* VNO2F6 (Cmmm), at p = 2 GPa: HSE06+D3 maximum distance from N to its first-shell neighbors 1.120 Å, change in cell volume -9.017 %
* ScTiTaO6 (P-31c): TPSS (remark: doubtful) electron effective mass 1.90 mₑ
* Cd6S2Se3Te (Cm): DFT (PBEsol) mean atomic volume 28 A^3/atom
* Co2PdPtMn8 (C2/m): MACE-MPA-0 (machine-learned potential) mean atomic volume 13 A^3/atom
* CS2 (Cmce), at 3 GPa: DFT (r2SCAN) orientationally averaged effective hole mass (harmonic average) 0.769 mₑ
* In3B2As5 (Imm2): PET-OMAD-S (machine-learned potential) mean atomic volume 21 A^3/atom
* SiGe5O12 (Cm), at p = 1.5 GPa: hybrid DFT (HSE06) computed minimum direct band gap 5.654 eV
* Pb3SnHg2Te6 (P3m1): OFR2 DOS within ~0.4 eV of E_F 0.317 states/eV per atom
* Rb2NaTa3O9 (P-3m1): DFT (r2SCAN) E_form -2.9 eV atom⁻¹
* Mg3PbZn2S6 (P1): evGW@r²SCAN computed energy gap 3.2 eV
* AgPS2 (P4mm): MS2 mean atomic volume 19 A^3/atom
* Ti5MoRh4 (P4/mmm): LDA (VWN) DOS within ~0.2 eV of E_F 0.927 states/eV per atom